Simulation summary

We ran r2SCAN+SOC on RhFeCr [#187] and found that its Cr orbital moment for magnetization along the c axis is 0.008 μ_B, its Fe orbital moment for magnetization along the c axis is 0.054 μ_B, its m<sub>orb</sub>(Cr) for M ∥ a is -0.005 μ_B and its m<sub>orb</sub>(Fe) for M ∥ a is 0.054 μ_B.
When La2FeIr3P4 [P-4m2] is calculated with r2SCAN+SOC, the Fe orbital moment for magnetization along the c axis is 0.031 μ_B.
When Pt<sub>8</sub>NiCo<sub>2</sub> [#12] is calculated with r2SCAN+SOC, the orbital magnetic moment of cobalt with spins along [0.29 0 1] is 0.066 μ_B, the orbital magnetic moment of nickel with spins along [0.29 0 1] is 0.018 μ_B, the orbital magnetic moment of cobalt with spins along [−0.90 0 1] is 0.057 μ_B and the orbital magnetic moment of nickel with spins along [−0.90 0 1] is 0.032 μ_B.
We ran r2SCAN+SOC on Pd<sub>2</sub>NiV [#139] and found that its V orbital moment for magnetization along [110] is 0.009 μ_B.
We ran r2SCAN+SOC on Mn<sub>2</sub>NaRb<sub>3</sub>Br<sub>8</sub> [#164] and found that its orbital magnetic moment of manganese with spins along [−0.02 −0.03 1] is 0.009 μ_B and its m<sub>orb</sub>(Mn) for M ∥ a is 0.015 μ_B.
We ran r2SCAN+SOC on CrNi2Rh5 [I4/mmm] and found that its m<sub>orb</sub>(Cr) for M ∥ a is 0.012 μ_B.
When Co<sub>9</sub>Nb<sub>2</sub>Hf [#166] is calculated with r2SCAN+SOC, the Hf orbital moment for magnetization along the c axis is -0.039 μ_B, the Nb orbital moment for magnetization along the c axis is 0.010 μ_B, the m<sub>orb</sub>(Hf) for M ∥ a is -0.039 μ_B and the m<sub>orb</sub>(Nb) for M ∥ a is 0.012 μ_B.
When IrMnSrAs<sub>2</sub> [#119] is calculated with r2SCAN+SOC, the orbital magnetic moment of manganese with spins along the b axis is 0.038 μ_B, the orbital magnetic moment of arsenic with spins along the b axis is 0.009 μ_B, the orbital magnetic moment of manganese with spins along [1 0 −0.02] is 0.047 μ_B and the orbital magnetic moment of arsenic with spins along [1 0 −0.02] is 0.007 μ_B.